DFT results

| Crystal | Space group | Case | Functional | Remark | Result |
|---|---|---|---|---|---|
| L12 Pd3Sn | Pm-3m | Pd and Sn on each other's sites, charge: 0 | DFT (r2SCAN) | - | formation energy of a close antisite pair 1.60 eV |
| Sc2O3 (scandium(III) oxide) | Ia-3 | diffusion of interstitial cobalt, bixbyite, charge state +1, unpaired electrons: 2 | DFT (r2SCAN) | - | E_m (3D) 1.47 eV |
| Heusler Rh2CuSn | - | (100) facet, terminated by half a plane of CuSn, with 2 Rh beneath | DFT (r2SCAN) | - | scalar surface stress ½ Tr f (positive if tensile) 2.1 N/m |
| Sr2InIrO6 double perovskite | - | (010) facet, O-terminated, with O and SrO beneath, from the bulk band edges | hybrid DFT (HSE06) | - | conduction band minimum below the vacuum level 4.57 eV |
| Cu2HgSiTe3Se | Cm | (010) facet, CuTe-terminated, with HgSiTeSe beneath | r²SCAN+rVV10 | - | outward relaxation of surface Te atoms relative to the slab center 0.25 angstrom; outward relaxation of surface Cu atoms relative to the slab center -1.02 angstrom |
| InGaZnO4 (indium gallium zinc oxide) | P2/m | aluminum–tin defect pair (Al_Zn–Sn_In), ordered alloy structure | hybrid DFT (HSE06) | - | spin magnetic moment in the +2 charge state 0 Bohr magnetons |
| SrEuI4 | P2/m | - | hybrid DFT (HSE06) | - | computed E_g (monolayer) 3.44 eV |
| barium rhodium ruthenium oxide (Ba3Rh2RuO9) | R3m | (01-12) facet, terminated by 2 O, with BaO beneath | DFT (r2SCAN) | - | workfunction 4.28 eV |
| Ta2NiS5 | Cmcm | (041) surface, ending in S (out of 3 S) over S (out of TaS), half a plane of Ta, Ni, S, Ta (out of TaS), 3 S, 2 S (out of 3 S) and TaS | r²SCAN+rVV10 | - | workfunction 5.50 eV |
| potassium silver sulfide (KAg5S3) | P-62c | substitutional fluorine impurity at the sulfur site, Wyck. 6h, x/a = 0.09, y/b = 0.87, z/c = 0.25, allowed chemical potentials that minimize the defect's E_f | r²SCAN with HSE06 band edges | - | formation energy (E_F = E_g/2) 1.36 eV |
| zinc-blende SiGe | F-43m | C on Si's site next to a vacancy of Si, an ordered alloy | hybrid DFT (HSE06) | C_Si–v_Si(-2) can rearrange into a lower defect; C_Si–v_Si(-3) can rearrange into a lower defect; C_Si–v_Si can rearrange into a lower defect; at or just beyond a band edge in HSE06 | (−2/−3) charge transition level above the VBM 1.11 eV; (−2/−3) charge transition level below the CBM -0.02 eV |
| ZnGaON | Pca21 | substitutional magnesium impurity at the gallium site, chemical potential limit: equilibrium with host decomposition phases | r²SCAN with HSE06 band edges | further charges may be stable | formation energy (E_F = E_g/2) 2.80 eV |